{"formula": "the La adatom on Si-terminated ThSi2-type LaSi2(101)", "case": "top atoms shifted to the lowest form found in the cut's own cell", "xc": "PBEsol", "remark": "not checked against measurements; its lowest form is La on Si's site plus Si adatom; this form of the face wouldn't be stable in equilibrium", "effective formation energy (against the bulk, stoichiometric crystal at 300 °C) [eV]": 1.56}
{"formula": "the Mo adatom on Mo/Si-terminated C11b MoSi2(103)", "case": "ideal cut", "xc": "RPBE", "remark": "not checked against measurements; its lowest form is Mo on Si's site plus Si adatom; this ideal face wouldn't be stable in equilibrium; may not be converged with the cell's size", "effective formation energy (against the bulk, stoichiometric crystal at 300 °C) [eV]": 2.03}
{"formula": "W vacancy in C11b-WSi2(112) (Si termination)", "case": "surface atoms displaced to the lowest-energy structure found in the as-cut cell", "xc": "r2SCAN", "remark": "not checked against measurements; its lowest form is Si vacancy plus W vacancy plus Si adatom; may depend on the cell's size; this form of the face wouldn't be stable in equilibrium; may not be converged with the cell's size", "effective formation energy (against the bulk, stoichiometric crystal at 300 °C) [eV]": 1.29}